Computed values

Li2ZrF6 (space group P-31m); DFT-r2SCAN; quadrupole coupling size (Zr) 9.76 MHz; highest NQR line (Zr) 2.93 MHz; field gradient Vzz (F) 3.75 ×10²¹ V/m²; field gradient's asymmetry (F) 0.54
Sr2Ni2In3 (space group C2/m); DFT-r2SCAN; quadrupole coupling size (Ni) 7.93 MHz; highest NQR line (Ni) 4.20 MHz
rubidium potassium ruthenium oxide Rb₃KRu₂O₈ (space group P-3m1); DFT-r2SCAN; quadrupole coupling size (Ru) 8.94 MHz; highest NQR line (Ru) 2.68 MHz
barium copper zinc phosphide Ba₂CuZn₂P₃ (space group P6₃/mmc); DFT-r2SCAN; quadrupole coupling size (Cu) 69.7 MHz; highest NQR line (Cu) 34.9 MHz; field gradient Vzz (Zn) 0.50 ×10²¹ V/m²; field gradient's asymmetry (Zn) 0.00; quadrupole coupling size (Zn) 1.46 MHz; highest NQR line (Zn) 0.439 MHz
europium nickel sulfide EuNi₆S₈ (space group R-3); DFT-r2SCAN; quadrupole coupling size (Ni) 30.8 MHz; highest NQR line (Ni) 15.5 MHz
intermetallic BaNi₂Al (space group Pmmn); DFT-r2SCAN; quadrupole coupling size (Ni) 17.6 MHz; highest NQR line (Ni) 9.16 MHz; field gradient Vzz (Al) 3.79 ×10²¹ V/m²; field gradient's asymmetry (Al) 0.16; quadrupole coupling size (Al) 13.4 MHz; highest NQR line (Al) 4.01 MHz
niobium cobalt boride Nb₂Co₃B₂ (space group C2/m); DFT-r2SCAN; quadrupole coupling size (B) 0.279 MHz; highest NQR line (B) 0.141 MHz
tantalum iron boride Ta₄FeB (space group P4/mcc); DFT-r2SCAN; quadrupole coupling size (B) 1.18 MHz; highest NQR line (B) 0.590 MHz